Ga$_{3}$AlNAs$_{3}$ [Pmm2, No. 25] was studied in HSE06, where its formation energy equals -0.38 eV/atom. Within HSE06, Cd$_{2}$PbS$_{2}$Se [P1, No. 1] is found to have a calculated band gap of 1.68 eV.